Computed values

Q: What does harmonic transition-state theory on optB88-vdW//rev-vdW-DF2 give for CCHCHCC* → CHCHC* + C2* on Ru(10-15) (remark: the same calculation in rev-vdW-DF2 missed its lab check on barriers)?
A: The log₁₀ of the forward rate constant k_f (s⁻¹) at 200 °C is 3.6, the log₁₀ of the forward rate constant k_f (s⁻¹) at 300 °C is 5.3, the log₁₀ of the forward rate constant k_f (s⁻¹) at 400 °C is 6.5 and the base-10 logarithm of the per-site reverse rate constant in s⁻¹ at 300 °C and unit coverages is 2.6.

Task: estimate the r2SCAN+rVV10 result for single Au atom on freestanding graphene with an alternating N/O-substituted divacancy of 4 rim atoms (TS for passing through the sheet).
Answer: d_⊥ from the sheet mid-plane 0.00 Å, Bader charge of Au 0.49 e, site-projected moment of Au (Hirshfeld scheme) 0.00 μ_B, total spin moment M_tot 0 μ_B, r_min(Au–N) 1.95 Å and deformation energy of the sheet 1.95 eV

Task: estimate the r2SCAN on r2SCAN+rVV10 geometries result for a W atom (in F5W; bonded to 5 F, and to O of the surface) of reacted WF6 (split into F5W (on O) and F (on Si)) on SiO2 (amorphous, dried, strained and exposed Si, free OH: 1.4/nm²) (surface concentration Γ = 0.69 nm⁻²) (remark: one small patch, and a learned potential made the glass; the surface is metastable, as it has a lower form; other products may be lower).
Answer: W Bader charge (ground state) 3.37 e

Task: estimate the ωB97M-V//ωB97X-D3(BJ) result for gaseous MoCl4(NCMe)2⁺ (cation of: bis(acetonitrile)tetrachloromolybdenum).
Answer: ground state multiplicity M 2

Q: What does r2SCAN give for the 4H polytype of SiC (P6₃mc) in which phosphorus occupies 1.56% of the silicon sites (7.6×10²⁰ dopants per cm³) (ordered array of neutral impurities on quasi-cubic (k) sites, 4 nearest-neighbor C, pure host's r2SCAN lattice, local symmetry 3m, spin-orbit coupling neglected) (remark: not checked against measurements; another form is close in energy, and other methods may prefer it)?
A: The penetration of the Fermi level into the conduction band is 0.270 eV.

Task: estimate the PBEsol on r2SCAN geometries result for Ga on Ta's site in amorphous Ta4N5 (mean over sites) (remark: not checked against measurements; a learned potential made the glass; only 1 site gave a value; sites were chosen for an easy hop of the host's atom).
Answer: ΔQ relative to Ta self-diffusion (ΔE_m − E_b, vacancy mechanism, E_b > 0 for attraction) -0.61 eV

Task: estimate the transition-state theory on r2SCAN+rVV10 result for the reaction MoCl5 → MoCl4* + Cl* at a full inhibitor layer of butanal (bound by butanal → C4H7O* + ½ H2; 5.6 per nm²) on bare TiN(100) slab (supercell area 1.78 nm², p_gas = 10 Pa) (remark: not checked against measurements; each molecule is taken to wait as the bound ion; from a constrained structure, not a true saddle; the adsorbed precursor is ionized, so this holds only at about one per cell; the inhibitors move aside, over an unknown barrier; the top may be a constrained point on the way into the layer; with estimated vibrations).
Answer: log10 of the first-order pre-exponential factor for reaction of the adsorbed species in s⁻¹ at 400 °C 10.8 and log10(k/s⁻¹) from the adsorbed state at 400 °C 7.5

Q: What does HISS + one-dimensional multiphonon theory with HSE06 coupling give for a hafnium vacancy in hafnon (hafnium(IV) silicate) (total magnetic moment 0 μB for q = -2 and 1 μB for q = -3) (remark: a lower electronic state was found; one charge is never the lowest (negative U); one vibration describes it poorly; near or past the s-wave limit, so it only shows fast capture; such values missed their lab check badly, and real capture can be far faster)?
A: The direct nonradiative multiphonon hole capture cross section at T = 300 K, initial charge state -3 is 4.5e-16 cm².

Task: estimate the ωB97M-V//ωB97X-D3(BJ) result for the gas-phase dissociation PtMe(cod)⁻ (rearranged) → PtMe⁻ + cod (cod: 1,5-cyclooctadiene) (remark: not checked against measurements).
Answer: fragmentation energy at 0 K 2.00 eV

Task: estimate the transition-state theory on optB88-vdW//r2SCAN+rVV10 result for Si(NCO)4 adsorbed on Mo(110) (clean surface) (lateral cell area: 1.12 nm²) (remark: not checked against measurements).
Answer: activation energy of non-dissociative desorption at 250 °C (Arrhenius) 4.54 eV, log10(k_des/s⁻¹) for molecular desorption at 150 °C -29.8, log10(k_des/s⁻¹) for molecular desorption at 250 °C -19.4, log10(k_des/s⁻¹) for molecular desorption at 350 °C -12.4 and log10(k_des/s⁻¹) for molecular desorption at 450 °C -7.4

Task: estimate the r2SCAN-D4//ωB97X-D3(BJ) result for the gas-phase dissociative electron attachment e⁻ + InMe(OiPr) → InMe⁻ + OiPr (remark: not checked against measurements).
Answer: E_th (thermochemical, 0 K) 1.70 eV

Q: What does r2SCAN give for a pair of hydrogen and nitrogen interstitials in elemental tantalum in Im-3m (supercell: 108 sites, separation: 2.57 Å, shared host neighbors: 2, Ta neighbors: 4 for H, 6 for N) (remark: not checked against measurements)?
A: The binding energy E_b (positive values indicate an attractive interaction) is -0.081 eV.

Q: What does HSE06 on r2SCAN geometries give for a Zn atom (neighbours O at 1.90, 1.94, 1.95 and 2.07 Å; nearest metal In at 2.97 Å; 4.34 Å from the defect) at interstitial H (charge 0; as H on metal; nearest metals Zn at 1.7 Å, In at 2.1 Å, Zn at 3.0 Å, Zn at 3.3 Å and In at 3.4 Å) in a-InZnO (In:Zn = 2:1) (remark: a learned potential made the glass; the structure isn't a minimum in HSE06; the isotropic part lacks core polarization; this form is never the stable one in HSE06)?
A: The isotropic part of the ⁶⁷Zn hyperfine interaction is 0.6 MHz, the zinc-67 principal hyperfine parameter A of smallest magnitude is -1.4 MHz, the ⁶⁷Zn HFC tensor principal value of intermediate magnitude is -2.4 MHz and the ⁶⁷Zn HFC tensor principal value of greatest magnitude is 5.5 MHz.

Task: estimate the HSE06 result for substitutional tellurium neighboring substitutional boron in c-elemental silicon (most stable geometry for each charge state).
Answer: (1+/0) thermodynamic transition level above the valence band edge 1.04 eV, rate of change with pressure of E_T − E_V for the (+1/0) level -8 meV/GPa and pressure coefficient of the depth of the (+1/0) charge transition level below the conduction band edge -10 meV/GPa

Q: What does HSE06 give for tetragonal (P42/nmc) Hf0.5Zr0.5O2 with La on 3.12% of the cation sites, Sc on 3.12% of the cation sites and compensating vacancies on 1.56% of the O sites (stress-free, one quasi-random Hf15Zr15LaScO63 cell) (remark: not checked against measurements; the tetragonal cell is distorted, and is tetragonal only on average)?
A: The short lattice constant of the pseudocubic cell is 5.101 Å, the second-longest pseudocubic lattice parameter is 5.104 Å and the longest pseudocubic lattice parameter is 5.204 Å.

Q: What does CCSD(T)//ωB97X-D3(BJ) give for gaseous IrCl2Br2 (name: dibromodichloroiridium) (remark: not checked against measurements; a ground state's spin is unsure)?
A: The vertical ionization energy is 9.28 eV, the adiabatic ionisation energy is 9.00 eV, the VEA is 3.57 eV and the adiabatic EA is 4.56 eV.